First-principles data

At the ωB97X-D3(BJ) level, the gas-phase oxidative addition of SiH2Cl2 to Rh(acac) to give Rh(SiH2Cl)(acac)Cl (acac: acetylacetonate) (remark: a ground state's spin is unsure) shows a transition-state entropy at 298 K and 1 bar (relative to the separated reactants, singlet path, step 2 of 2) of -201.1 J/(mol K) and a zero-point contribution to the transition-state enthalpy (relative to the separated reactants, singlet path, step 2 of 2) of 4.6 kJ/mol. According to ωB97X-D3(BJ), the gas-phase oxidative addition Ru(CH2CHCH2)2 + SiH2Cl2 → RuH(CH2CHCH2)2(SiHCl2) has a transition-state entropy at 298 K and 1 bar (relative to the separated reactants, singlet path, step 2 of 2) of -191.4 J/(mol K) and a zero-point contribution to the transition-state enthalpy (relative to the separated reactants, singlet path, step 2 of 2) of 8.4 kJ/mol. At the ωB97X-D3(BJ) level, the gas-phase conversion of MoO2Br2 to MoO2(NH2NH)Br via protonolysis by N2H4 with release of HBr shows a transition-state entropy at 298 K and 1 bar (relative to the separated reactants, singlet path, step 1 of 2) of -182.2 J/(mol K) and a zero-point contribution to the transition-state enthalpy (relative to the separated reactants, singlet path, step 1 of 2) of 2.4 kJ/mol. At the ωB97X-D3(BJ) level, the gas-phase ligand exchange Ir(acac)(CO)2 + SiH3N(CH3)2 → Ir(N(CH3)2)(CO)2 + SiH3OC(CH3)(CHC(CH3)(O)) (acac: acetylacetonate) shows a transition-state entropy at 298 K and 1 bar (relative to the separated reactants, singlet path, step 2 of 2) of -195.0 J/(mol K) and a zero-point contribution to the transition-state enthalpy (relative to the separated reactants, singlet path, step 2 of 2) of 3.9 kJ/mol. At the ωB97X-D3(BJ) level, the gas-phase oxidative addition RhCp(CO) + CH4 → RhH(CH3)Cp(CO) shows a transition-state entropy at 298 K and 1 bar (relative to the separated reactants, singlet path, step 2 of 2) of -140.8 J/(mol K) and a zero-point contribution to the transition-state enthalpy (relative to the separated reactants, singlet path, step 2 of 2) of 1.9 kJ/mol. According to ωB97X-D3(BJ), the gas-phase ligand exchange Ni(CH2CHCH2)2 + AlCl3 → Ni(CH2CHCH2)Cl + Al(CH2CHCH2)Cl2 has a transition-state entropy at 298 K and 1 bar (relative to the separated reactants, singlet path, step 1 of 2) of -169.9 J/(mol K) and a zero-point contribution to the transition-state enthalpy (relative to the separated reactants, singlet path, step 1 of 2) of 4.0 kJ/mol. According to ωB97X-D3(BJ), the gas-phase ligand exchange Cu(Me-amd) + AlH3 → CuH + AlH2(Me-amd) (Me-amd: N,N'-dimethylacetamidinate) has a transition-state entropy at 298 K and 1 bar (relative to the separated reactants, singlet path, step 2 of 2) of -164.8 J/(mol K) and a zero-point contribution to the transition-state enthalpy (relative to the separated reactants, singlet path, step 2 of 2) of 11.7 kJ/mol. At the ωB97X-D3(BJ) level, the metathesis reaction IrF6 + Al(C2H5)3 → Ir(C2H5)F5 + Al(C2H5)2F in the gas phase shows a transition-state entropy at 298 K and 1 bar (relative to the separated reactants, quartet path, step 1 of 2) of -155.3 J/(mol K) and a zero-point contribution to the transition-state enthalpy (relative to the separated reactants, quartet path, step 1 of 2) of -0.4 kJ/mol. According to ωB97X-D3(BJ), the gas-phase oxidative addition Ru(CH2CHCH2)2 + H2 → RuH2(CH2CHCH2)2 has a transition-state entropy at 298 K and 1 bar (relative to the separated reactants, singlet path, step 2 of 2) of -121.7 J/(mol K) and a zero-point contribution to the transition-state enthalpy (relative to the separated reactants, singlet path, step 2 of 2) of 15.8 kJ/mol. At the ωB97X-D3(BJ) level, the gas-phase ligand-exchange pathway from Ir(acac)(CO)2 + SiH2Cl2 to IrCl(CO)2 + SiH2ClOC(CH3)(CHC(CH3)(O)) (acac: acetylacetonate) shows a transition-state entropy at 298 K and 1 bar (relative to the separated reactants, singlet path, step 1 of 2) of -172.0 J/(mol K) and a zero-point contribution to the transition-state enthalpy (relative to the separated reactants, singlet path, step 1 of 2) of 1.4 kJ/mol. At the ωB97X-D3(BJ) level, the gas-phase oxidative-addition pathway from PtCl2(CO) + SiH4 to PtH(SiH3)Cl2(CO) shows a transition-state entropy at 298 K and 1 bar (relative to the separated reactants, singlet path, step 2 of 2) of -142.5 J/(mol K) and a zero-point contribution to the transition-state enthalpy (relative to the separated reactants, singlet path, step 2 of 2) of 7.5 kJ/mol. At the ωB97X-D3(BJ) level, the gas-phase ligand exchange IrF6 + SiCl4 → IrClF5 + SiCl3F shows a transition-state entropy at 298 K and 1 bar (relative to the separated reactants, quartet path, step 1 of 2) of -133.6 J/(mol K) and a zero-point contribution to the transition-state enthalpy (relative to the separated reactants, quartet path, step 1 of 2) of -2.1 kJ/mol. According to ωB97X-D3(BJ), the gas-phase reaction Hf(N(CH3)2)3Cp + SiH(NH2)3 → HfH(N(CH3)2)2Cp + Si(NH2)3(N(CH3)2) (second reactant: a molecular model of a hydride on nitride; surface modeled: silicon nitride) has a transition-state entropy at 298 K and 1 bar (relative to the separated reactants, singlet path, step 2 of 2) of -244.8 J/(mol K) and a zero-point contribution to the transition-state enthalpy (relative to the separated reactants, singlet path, step 2 of 2) of 15.1 kJ/mol. At the ωB97X-D3(BJ) level, the reaction MoO2I2(g) + Si2H6(g) → MoO2(SiH3)I(g) + SiH3I(g) shows a transition-state entropy at 298 K and 1 bar (relative to the separated reactants, singlet path) of -173.0 J/(mol K) and a zero-point contribution to the transition-state enthalpy (relative to the separated reactants, singlet path) of 7.6 kJ/mol. At the ωB97X-D3(BJ) level, the gas-phase ligand exchange RhF6 + AlCl3 → RhClF5 + AlCl2F shows a transition-state entropy at 298 K and 1 bar (relative to the separated reactants, quartet path, step 2 of 2) of -153.3 J/(mol K) and a zero-point contribution to the transition-state enthalpy (relative to the separated reactants, quartet path, step 2 of 2) of 1.8 kJ/mol. At the ωB97X-D3(BJ) level, the metathesis reaction MoO2Cl2 + Al(C2H5)3 → MoO2(C2H5)Cl + Al(C2H5)2Cl in the gas phase shows a transition-state entropy at 298 K and 1 bar (relative to the separated reactants, singlet path) of -199.7 J/(mol K) and a zero-point contribution to the transition-state enthalpy (relative to the separated reactants, singlet path) of 6.0 kJ/mol. According to ωB97X-D3(BJ), gas-phase protolytic ligand exchange between PtCl2(CO)2 and CH3CH(CH3)OH forming Pt(CH3CH(CH3)O)Cl(CO)2 and HCl has a transition-state entropy at 298 K and 1 bar (relative to the separated reactants, singlet path, step 1 of 2) of -176.1 J/(mol K) and a zero-point contribution to the transition-state enthalpy (relative to the separated reactants, singlet path, step 1 of 2) of 2.7 kJ/mol. According to ωB97X-D3(BJ), the gas-phase silylation Ru(MeCp)2 + SiH4 → Ru(MeCp)(SiH3) + MeCpH (MeCpH: 1-methylcyclopentadiene) has a transition-state entropy at 298 K and 1 bar (relative to the separated reactants, singlet path, step 1 of 2) of -140.5 J/(mol K) and a zero-point contribution to the transition-state enthalpy (relative to the separated reactants, singlet path, step 1 of 2) of 4.8 kJ/mol. According to ωB97X-D3(BJ), the gas-phase ligand exchange Ni(CH2CHCH2)Cp + Al(CH3)2Cl → NiCpCl + Al(CH2CHCH2)(CH3)2 (remark: spin-contaminated) has a transition-state entropy at 298 K and 1 bar (relative to the separated reactants, singlet path, step 1 of 2) of -193.1 J/(mol K) and a zero-point contribution to the transition-state enthalpy (relative to the separated reactants, singlet path, step 1 of 2) of 1.8 kJ/mol. According to ωB97X-D3(BJ), the metathesis reaction MoF6 + TiCl4 → MoClF5 + TiCl3F in the gas phase has a transition-state entropy at 298 K and 1 bar (relative to the separated reactants, singlet path, step 2 of 2) of -165.7 J/(mol K) and a zero-point contribution to the transition-state enthalpy (relative to the separated reactants, singlet path, step 2 of 2) of 5.3 kJ/mol. At the ωB97X-D3(BJ) level, the gas-phase ligand exchange Rh(C2H4)2(acac) + Al(CH3)3 → Rh(C2H4)2(CH3) + Al(acac)(CH3)2 (acac: acetylacetonate) shows a transition-state entropy at 298 K and 1 bar (relative to the separated reactants, singlet path, step 2 of 2) of -204.4 J/(mol K) and a zero-point contribution to the transition-state enthalpy (relative to the separated reactants, singlet path, step 2 of 2) of 8.9 kJ/mol. At the ωB97X-D3(BJ) level, the gas-phase conversion of SiH3N(CH3)2 to SiH3I via protonolysis by HI with release of HN(CH3)2 shows a transition-state entropy at 298 K and 1 bar (relative to the separated reactants, singlet path, step 2 of 2) of -157.8 J/(mol K) and a zero-point contribution to the transition-state enthalpy (relative to the separated reactants, singlet path, step 2 of 2) of 25.0 kJ/mol. At the ωB97X-D3(BJ) level, the gas-phase ligand exchange Rh(CH2CHCH2)3 + BCl3 → Rh(CH2CHCH2)2Cl + BCl2CH2CHCH2 shows a transition-state entropy at 298 K and 1 bar (relative to the separated reactants, singlet path, step 1 of 2) of -188.2 J/(mol K) and a zero-point contribution to the transition-state enthalpy (relative to the separated reactants, singlet path, step 1 of 2) of 5.4 kJ/mol. At the ωB97X-D3(BJ) level, the metathesis reaction RhCl3 + BH3 → RhHCl2 + BH2Cl in the gas phase (remark: a ground state's spin is unsure) shows a transition-state entropy at 298 K and 1 bar (relative to the separated reactants, singlet path, step 2 of 2) of -164.8 J/(mol K) and a zero-point contribution to the transition-state enthalpy (relative to the separated reactants, singlet path, step 2 of 2) of 12.6 kJ/mol.